Calculated properties

Compound	Space group	System	Method	Remark	Result
ordered Ga0.75Al0.25P	Cm, #8	-	r²SCAN	-	minimum optical phonon frequency ω_min at the Γ point (imaginary modes negative) 79.07 1/cm
Cl6 Co1 Sn1	R-3, #148	-	HSEsol	-	me* 0.69 m0
CuHg2AlSe4	I-4	-	SevenNet-l3i5 (machine-learned potential)	-	stiffness matrix element C44 23.46 GPa; Voigt-Reuss-Hill Poisson ratio ν_VRH 0.349; polycrystalline longitudinal sound velocity 3.367 km s⁻¹; isotropic aggregate VS 1.620 km s⁻¹; Debye temperature (elastic) 182.4 K
C2 Ti3 V1	P6_3/mmc, #194	-	r²SCAN	-	ΔHf -0.62 eV per atom
Al1 Ga1 N2 Y6	Fm-3m, #225	+2.25% shear strain between [110] and [001]	PET-OMat-S (machine-learned potential)	without LO-TO splitting	highest phonon wavenumber at q = 0 (without LO–TO splitting) 427 1/cm
CaOsPtSi2	I-4m2	-	GGA-PBEsol	-	V/N 16.7 Å3/atom
Al1 Ga2 Ti1	I-4m2, #119	-	SevenNet-l3i5 (machine-learned potential)	-	minimum optical phonon frequency ω_min at the Γ point (imaginary modes negative) 130.6 1/cm
C3 N3 Nb5 Ta1	P3m1, #156	-	GGA-PBEsol	-	incompressibility 329 GPa
D022 VNi3	-	-	MACE-MPA-0 (machine-learned potential)	-	ΔHf -0.25 eV per atom
rock-salt TaC	-	+3% uniaxial strain along [111], other dimensions held	r²SCAN	-	theoretical Eg 0.00 eV
ordered In0.6Al0.4P	Imm2, #44	-	LDA	-	hole effective mass (harmonic mean over directions) 0.216 m0
Ag1 In1 Se3 Sn1 Te1	P1, #1	-	r²SCAN	-	hole effective mass (harmonic mean over directions) 0.273 m0; maximum phonon frequency at Γ (simulation cell) 225.2 1/cm; alloy formation enthalpy from the I-4 parent compounds AgInSnTe4 and AgInSnSe4 5.117 meV per atom